First-principles data

According to DFT-r2SCAN, an O atom (bonded to 1 In and 2 Ga; to 1 In, 2 Ga and 1 Zn without the defect; 3.62 Å from the defect) at an O vacancy holding one H (charge +1; as H on metal; the missing O was bonded to 2 In and 2 Zn; nearest metals Zn at 1.7 Å, In at 2.3 Å, Zn at 2.4 Å, In at 2.8 Å and Zn at 4.3 Å) in low-density non-crystalline InGaZnO₄ (mass density 5.24 g/cm³) (remark: such values missed their lab check; a learned potential made the glass; includes a lasting rearrangement of the glass) has a quadrupole coupling C_Q of ¹⁷O of 3.82 MHz and a field-gradient asymmetry η of 0.42.